[RPBE] Al diffusion along the coincidence interface of Cu(111) with Ti(0001), 4:3 lattice match, 30° rotation, strains of -0.6% and -0.6% in Ti (remark: the same calculation in r2SCAN missed its lab check; an idealized interface; may depend on the cell's width): energy of the Al interstitial or interstitialcy above the most stable state of Al there = 1.61 eV